compound; symmetry; method; result
BiZnCrO₅; P2₁/c, No. 14; r2SCAN+U; "mean Bader charge (Bi) 1.97 e; mean Bader charge (Zn) 1.43 e; mean Bader charge (Cr) 2.09 e; mean Bader charge (O) -1.10 e"
α-LiSiON; -; r²SCAN; "mean Bader charge (Li) 0.90 e; mean Bader charge (Si) 3.22 e; mean Bader charge (O) -1.69 e; mean Bader charge (N) -2.43 e"
La₂Zn₆Si₃; P6̄2m, No. 189; r²SCAN; "mean Bader charge (La) 1.42 e; mean Bader charge (Zn) -0.02 e; mean Bader charge (Si) -0.91 e"
BaCu3Si2; C2/m; r²SCAN; "mean Bader charge (Ba) 1.25 e; mean Bader charge (Cu) -0.24 e; mean Bader charge (Si) -0.27 e"
Ti₃Fe₂Co; P3̄m1, No. 164; r²SCAN; "mean Bader charge (Ti) 1.28 e; mean Bader charge (Fe) -1.28 e; mean Bader charge (Co) -1.27 e"
HgZrF₅; P2₁/c, No. 14; r²SCAN; "mean Bader charge (Hg) 0.79 e; mean Bader charge (Zr) 2.91 e; mean Bader charge (F) -0.74 e"
Nb₅Rh₄Au; P4/mmm, No. 123; r²SCAN; "mean Bader charge (Nb) 1.02 e; mean Bader charge (Rh) -1.03 e; mean Bader charge (Au) -0.95 e"
NiRhGaAl; Pmmm, No. 47; r²SCAN; "mean Bader charge (Ni) -0.71 e; mean Bader charge (Rh) -1.59 e; mean Bader charge (Ga) 0.33 e; mean Bader charge (Al) 1.97 e"
PbPdBr₆; C2/c, No. 15; r2SCAN+rVV10; "mean Bader charge (Pb) 1.24 e; mean Bader charge (Pd) 0.70 e; mean Bader charge (Br) -0.32 e"
BaCaAu2Ge2; P-3m1; r²SCAN; "mean Bader charge (Ba) 1.32 e; mean Bader charge (Ca) 1.39 e; mean Bader charge (Au) -1.01 e; mean Bader charge (Ge) -0.34 e"
La₂IrZnIn; P2₁/m, No. 11; r²SCAN; "mean Bader charge (La) 1.36 e; mean Bader charge (Ir) -1.50 e; mean Bader charge (Zn) -0.26 e; mean Bader charge (In) -0.96 e"
Ca2LaZn3; Cmmm; r²SCAN; "mean Bader charge (Ca) 1.30 e; mean Bader charge (La) 1.13 e; mean Bader charge (Zn) -1.24 e"